DFT results

According to DFT-PBEsol, triclinic ordered FrBr0.2Cl0.2I0.6 (space group P1) (ordered P1 structure with 40% unlike-atom pairs) has a total energy with respect to the Cm configuration with 37% unlike-atom pairs of 0.040 meV atom⁻¹.